Crystal, System, Functional, Remark, Result
"V-doped 3C-SiC (F-43m, 7.6×10²⁰ cm⁻³, 1.56% of Si sites substituted)", "ordered neutral dopants, r2SCAN lattice parameters of the pristine host, site symmetry -42m, spin-orbit coupling neglected", LAK on r2SCAN geometries, "not checked against measurements; another form is close in energy, and other methods may prefer it", calculated mean energy of the majority-spin impurity band in the gap (above the valence band edge) 1.20 eV; calculated bottom of the majority-spin impurity band in the gap (above the valence band edge) 1.14 eV; calculated top of the majority-spin impurity band in the gap (above the valence band edge) 1.25 eV; filling of the majority-spin impurity band in the gap 100 %; share on V of the majority-spin impurity band in the gap 82 %; share on V's neighbors of the majority-spin impurity band in the gap 4 %
F-43m SiGe host with manganese incorporated at 1.56% of the silicon lattice positions (3.7×10²⁰ cm⁻³), "ordered alloy supercell, periodic charge-neutral doping, pristine r2SCAN lattice constants, SOC not included", TASK on r2SCAN geometries, not checked against measurements; its carriers are neither clearly free nor bound; the valence band edge is ill-defined, calculated mean energy of the majority-spin impurity band in the gap (above the valence band edge) 0.26 eV; calculated bottom of the majority-spin impurity band in the gap (above the valence band edge) 0.05 eV; calculated top of the majority-spin impurity band in the gap (above the valence band edge) 0.46 eV; filling of the majority-spin impurity band in the gap 4 %; share on Mn of the majority-spin impurity band in the gap 17 %; share on Mn's neighbors of the majority-spin impurity band in the gap 29 %
heavily C-doped GaAlAs2 (P-4m2) with 3.12% substitution on the Al sublattice (3.4×10²⁰ cm⁻³), "ordered alloy supercell, periodic charge-neutral doping, pristine r2SCAN lattice constants, SOC not included", TASK on r2SCAN geometries, not checked against measurements, calculated mean energy of the majority-spin impurity band in the gap (above the valence band edge) 1.32 eV; calculated bottom of the majority-spin impurity band in the gap (above the valence band edge) 0.98 eV; calculated top of the majority-spin impurity band in the gap (above the valence band edge) 1.42 eV; filling of the majority-spin impurity band in the gap 91 %; share on C of the majority-spin impurity band in the gap 22 %; share on C's neighbors of the majority-spin impurity band in the gap 40 %
α-Ga2O3 (R-3c) with Nb on 1.56% of the Ga sites (6.5×10²⁰ cm⁻³), "periodic array of neutral dopants, at the undoped r2SCAN lattice, no spin-orbit coupling", TASK on r2SCAN geometries, not checked against measurements, calculated mean energy of the majority-spin impurity band in the gap (above the valence band edge) 4.47 eV; calculated bottom of the majority-spin impurity band in the gap (above the valence band edge) 4.47 eV; calculated top of the majority-spin impurity band in the gap (above the valence band edge) 4.47 eV; filling of the majority-spin impurity band in the gap 99 %; share on Nb of the majority-spin impurity band in the gap 81 %; share on Nb's neighbors of the majority-spin impurity band in the gap 10 %
heavily manganese-doped 4H-SiC (P6_3mc) with 1.56% silicon-site substitution (7.6×10²⁰ cm⁻³), "uncharged dopants in a regular array, each on a quasi-cubic site next to 4 carbon atoms, r2SCAN lattice as before doping, 3m symmetry at the dopant, SOC ignored", TASK on r2SCAN geometries, "not checked against measurements; another form is close in energy, and other methods may prefer it", calculated mean energy of the majority-spin impurity band in the gap (above the valence band edge) 1.28 eV; calculated bottom of the majority-spin impurity band in the gap (above the valence band edge) 1.00 eV; calculated top of the majority-spin impurity band in the gap (above the valence band edge) 1.55 eV; filling of the majority-spin impurity band in the gap 33 %; share on Mn of the majority-spin impurity band in the gap 45 %; share on Mn's neighbors of the majority-spin impurity band in the gap 28 %
AlN (P63mc) with Ge on 2.78% of the Al sites (1.3×10²¹ cm⁻³), "periodic array of neutral dopants, at the undoped r2SCAN lattice, no spin-orbit coupling", LAK on r2SCAN geometries, not checked against measurements, calculated mean energy of the majority-spin impurity band in the gap (above the valence band edge) 3.96 eV; calculated bottom of the majority-spin impurity band in the gap (above the valence band edge) 3.79 eV; calculated top of the majority-spin impurity band in the gap (above the valence band edge) 4.03 eV; filling of the majority-spin impurity band in the gap 100 %; share on Ge of the majority-spin impurity band in the gap 35 %; share on Ge's neighbors of the majority-spin impurity band in the gap 51 %
"Ce_Mg-doped MgZnO2 (Pmc21) at 6.25% site fraction, 1.3×10²¹ Ce/cm³", "ordered alloy supercell, periodic charge-neutral doping, pristine r2SCAN lattice constants, SOC not included", HSE06 on r2SCAN geometries, not checked against measurements, calculated mean energy of the majority-spin impurity band in the gap (above the valence band edge) 2.44 eV; calculated bottom of the majority-spin impurity band in the gap (above the valence band edge) 2.43 eV; calculated top of the majority-spin impurity band in the gap (above the valence band edge) 2.44 eV; filling of the majority-spin impurity band in the gap 100 %; share on Ce of the majority-spin impurity band in the gap 98 %; share on Ce's neighbors of the majority-spin impurity band in the gap 0.0 %
rutile GeO2 (P42/mnm) with Ta on 2.08% of the Ge sites (7.5×10²⁰ cm⁻³), "periodic array of neutral dopants, at the undoped r2SCAN lattice, no spin-orbit coupling", TASK on r2SCAN geometries, not checked against measurements, calculated mean energy of the majority-spin impurity band in the gap (above the valence band edge) 3.39 eV; calculated bottom of the majority-spin impurity band in the gap (above the valence band edge) 3.38 eV; calculated top of the majority-spin impurity band in the gap (above the valence band edge) 3.39 eV; filling of the majority-spin impurity band in the gap 96 %; share on Ta of the majority-spin impurity band in the gap 77 %; share on Ta's neighbors of the majority-spin impurity band in the gap 3 %
3C-SiC (F-43m) with Tl on 1.56% of the Si sites (7.6×10²⁰ cm⁻³), "periodic array of neutral dopants, at the undoped r2SCAN lattice, no spin-orbit coupling", LAK on r2SCAN geometries, not checked against measurements; the valence band edge is ill-defined, calculated mean energy of the majority-spin impurity band in the gap (above the valence band edge) 0.14 eV; calculated bottom of the majority-spin impurity band in the gap (above the valence band edge) 0.01 eV; calculated top of the majority-spin impurity band in the gap (above the valence band edge) 0.24 eV; filling of the majority-spin impurity band in the gap 100 %; share on Tl of the majority-spin impurity band in the gap 13 %; share on Tl's neighbors of the majority-spin impurity band in the gap 29 %
ZnO (P63mc) with Tl on 6.25% of the Zn sites (2.6×10²¹ cm⁻³), "periodic array of neutral dopants, at the undoped r2SCAN lattice, no spin-orbit coupling", HSE06 on r2SCAN geometries, not checked against measurements; its carriers are neither clearly free nor bound, calculated mean energy of the majority-spin impurity band in the gap (above the valence band edge) 2.27 eV; calculated bottom of the majority-spin impurity band in the gap (above the valence band edge) 1.20 eV; calculated top of the majority-spin impurity band in the gap (above the valence band edge) 2.67 eV; filling of the majority-spin impurity band in the gap 89 %; share on Tl of the majority-spin impurity band in the gap 35 %; share on Tl's neighbors of the majority-spin impurity band in the gap 45 %
Se-site-doped 2H-MoSe2 (P63/mmc) with an atomic ratio Cl/(Se + Cl) of 2.08% (6.7×10²⁰ cm⁻³), "bulk layered, fixed cell of the undoped crystal (r2SCAN+rVV10), periodic neutral dopants, 3m site, SOC excluded", LAK on r2SCAN+rVV10 geometries, "not checked against measurements; another form is close in energy, and other methods may prefer it; its carriers are neither clearly free nor bound", calculated mean energy of the majority-spin impurity band in the gap (above the valence band edge) 1.03 eV; calculated bottom of the majority-spin impurity band in the gap (above the valence band edge) 0.86 eV; calculated top of the majority-spin impurity band in the gap (above the valence band edge) 1.11 eV; filling of the majority-spin impurity band in the gap 53 %; share on Cl of the majority-spin impurity band in the gap 5 %; share on Cl's neighbors of the majority-spin impurity band in the gap 60 %
Te-site-doped 2H-MoTe2 (P63/mmc) with an atomic ratio Br/(Te + Br) of 1% (2.6×10²⁰ cm⁻³), "bulk layered, fixed cell of the undoped crystal (r2SCAN+rVV10), periodic neutral dopants, mirror-only m site, SOC excluded", TASK on r2SCAN+rVV10 geometries, "not checked against measurements; another form is close in energy, and other methods may prefer it", calculated mean energy of the majority-spin impurity band in the gap (above the valence band edge) 0.69 eV; calculated bottom of the majority-spin impurity band in the gap (above the valence band edge) 0.66 eV; calculated top of the majority-spin impurity band in the gap (above the valence band edge) 0.69 eV; filling of the majority-spin impurity band in the gap 100 %; share on Br of the majority-spin impurity band in the gap 3 %; share on Br's neighbors of the majority-spin impurity band in the gap 57 %
F-43m GaP host with carbon incorporated at 1.56% of the gallium lattice positions (3.9×10²⁰ cm⁻³), "regularly spaced neutral dopants, constrained to the pristine r2SCAN cell, no SO coupling", LAK on r2SCAN geometries, not checked against measurements, calculated mean energy of the majority-spin impurity band in the gap (above the valence band edge) 1.64 eV; calculated bottom of the majority-spin impurity band in the gap (above the valence band edge) 1.30 eV; calculated top of the majority-spin impurity band in the gap (above the valence band edge) 1.74 eV; filling of the majority-spin impurity band in the gap 57 %; share on C of the majority-spin impurity band in the gap 19 %; share on C's neighbors of the majority-spin impurity band in the gap 34 %